HSE06+D3(BJ) gives an extra hydrogen atom in an interstitial position near the boundary between Al$_2$O$_3$ (amorphous) and MoS$_2$ (monolayer) (ML MoS$_2$, d = 0.4 Å from interface 1, coordinated by 1 O for q = +1 and by 1 S for q = -1) (remark: one site in one model; shallow levels aren't counted; its depth differs with its charge) a q (stable for all E$_F$ in the 1L-MoS$_2$ gap) of 1 e.